r2SCAN predicts that rhombohedral Ga2GeIn (R-3m) has a volume of 20.6 Å³/atom.
HSE06 predicts that rhombohedral ordered SnS0.25Se0.75 (R-3m) has a volume of 26.4 Å³/atom.
GAM gives tetragonal CdCu2SnTe4 (I-42m) (uniaxial strain ε = +2.25% along [100]) a volume of 33.6 Å³/atom.
r2SCAN gives monoclinic Cd2Hg2Se5Zn (Cm) (biaxial ε_∥ = -0.75%, (001) plane) a volume of 27.6 Å³/atom.
optB88-vdW gives V5Mo (P-3m1) a volume of 13.8 Å³/atom.
rVV10 gives monoclinic GePtS2Se (C2/m) a volume of 23.4 Å³/atom.
r2SCAN gives monoclinic Ga2In3N8Sc3 (P2/m) a volume of 11.4 Å³/atom.
PBEsol+D3(BJ) predicts that orthorhombic AuLa2Si (Amm2) has a volume of 24.7 Å³/atom.